diamond(111), with one H on each top C atom, Mo atom (in ClMoO2; bonded to 2 O and Cl, and to C of the surface) of the adsorbed product of the step C-H* + MoO2Cl2 → C-MoO2Cl* + HCl, coverage 1.14 per nm² by r2SCAN ΔSCF on r2SCAN+rVV10 geometries (remark: not checked against measurements; the product may have lower forms; less sure for a transition metal in a compound) -> initial-state part of the Mo 3d5/2 shift (relative to Mo bonded to 2 O and 2 Cl in gaseous MoO2Cl2) -1.68 eV